Calculated properties

Crystal	Space group	Case	Method	Mean atomic volume [Å³ per atom]
tetragonal Tc$_2$RhO$_6$	P4$_2$/mnm, #136	NM calculation	r²SCAN	10.7